Computed values

Task: estimate the r2SCAN+rVV10 result for NbMo2Si6 [Fmmm].
Answer: solar absorptivity of a planar surface 55 %, plasmonic quality factor −ε_1/ε_2 at 1550 nm 0.00, R at 1550 nm 43 % and variation of reflectance R with polarisation at 1550 nm 12 points

Q: What does GGA-PBEsol give for Mg₂TlGa [Fm-3m]?
A: The volume is 21.3 Å³/atom.